Simulation summary

crystal; symmetry; case; theory; remark; formation energy [eV]
Au₇Pd; Fm3̄m; neutral point defect V_Pd, Pd-rich limit, 32-atom supercell; hybrid DFT (HSE06); doubtful: it includes the strain energy of another functional's geometry; 1.2